HSE06 run on Mg5CdO6 [C2/m] finished: calculated minimum direct energy gap = 5.01 eV
HSE06 run on Sr3Sb2O [#189] finished: calculated minimum direct energy gap = 0.97 eV
HSE06 run on Sn5O6 [#4] finished: calculated minimum direct energy gap = 2.77 eV
HSE06 run on HfSr2SiO6 [#225] finished: calculated minimum direct energy gap = 5.99 eV, calculated band gap with SOC = 5.92 eV
HSE06 run on bismuth vanadate (BiVO4) [#81] finished: calculated minimum direct energy gap = 3.30 eV
HSE06 run on SrSn3O4 [P-62c] finished: calculated minimum direct energy gap = 2.35 eV
HSE06 run on Zr2Y2CeK2O10 [#139] finished: calculated minimum direct energy gap = 3.81 eV
r2SCAN+D4 run on Nb5Te2Br8 [#12] finished: calculated minimum direct energy gap = 0.15 eV
r2SCAN run on ZrSr6O8 [#225] finished: calculated minimum direct energy gap = 4.35 eV
HSE06 run on Al2GaInO6 [#15] finished: calculated minimum direct energy gap = 3.54 eV
HSE06 run on Zn3Mg4O7 [#139] finished: calculated minimum direct energy gap = 4.85 eV
HSE06 run on MgSc2O4 [Fd-3m] finished: calculated minimum direct energy gap = 5.73 eV
HSE06 run on MgLiOF [#129] finished: calculated minimum direct energy gap = 7.33 eV
HSE06 run on Sn2GeSi [I-42d] finished: calculated minimum direct energy gap = 0.59 eV
HSE06 run on LiHTeO4 [#7] finished: calculated minimum direct energy gap = 4.53 eV
HSE06 run on Cd2AgTlSe4 [#31] finished: calculated minimum direct energy gap = 0.74 eV, calculated band gap with SOC = 0.64 eV
HSE06 run on Ga2Cs3SiAsTe5 [#2] finished: calculated minimum direct energy gap = 1.77 eV
HSE06 run on Ca2Rb3F7 [#139] finished: calculated minimum direct energy gap = 8.38 eV
HSE06 run on cadmium orthoborate (Cd3(BO3)2) [#58] finished: calculated minimum direct energy gap = 3.22 eV, calculated band gap with SOC = 3.22 eV, density = 5.80 g cm⁻³, formation energy with respect to competing phases = -13 meV atom⁻¹
HSE06 run on K2SnMo2O8 [P1] finished: calculated minimum direct energy gap = 4.23 eV, calculated band gap with SOC = 4.20 eV, density = 3.77 g cm⁻³
HSE06 run on TbRhO3 [P21/m] (remark: 4f levels left out) finished: calculated minimum direct energy gap = 2.58 eV, calculated band gap with SOC = 2.53 eV
r2SCAN run on AlGaZn4As2Se4 [#6] finished: calculated minimum direct energy gap = 1.62 eV
HSE06 run on GaLi2BS4 [#7] finished: calculated minimum direct energy gap = 4.59 eV, calculated band gap with SOC = 4.34 eV, density = 2.65 g cm⁻³, formation energy with respect to competing phases = 21 meV atom⁻¹
HSE06 run on Ga5SbAs4 [Cmc21] finished: calculated minimum direct energy gap = 0.51 eV, calculated band gap with SOC = 0.46 eV
HSE06 run on NbCs3S4 [#62] finished: calculated minimum direct energy gap = 3.59 eV, calculated band gap with SOC = 3.59 eV, density = 3.45 g cm⁻³, formation energy with respect to competing phases = -153 meV atom⁻¹
HSE06 run on MgSi2C2 [R-3m] finished: calculated minimum direct energy gap = 3.21 eV
HSE06 run on InBaI3 [#62] finished: calculated minimum direct energy gap = 3.69 eV
HSE06 run on LuLaTeO6 [#19] finished: calculated minimum direct energy gap = 5.17 eV
HSE06 run on gallium antimonate (GaSbO4) [#14] finished: calculated minimum direct energy gap = 3.04 eV, calculated band gap with SOC = 3.04 eV
optB86b-vdW run on barium iodide (BaI2) [#164] finished: calculated minimum direct energy gap = 3.84 eV
r2SCAN run on Ta4Tl2O11 [#20] finished: calculated minimum direct energy gap = 2.38 eV, calculated band gap with SOC = 2.15 eV
HSE06 run on YInSe2 [R-3m] finished: calculated minimum direct energy gap = 2.06 eV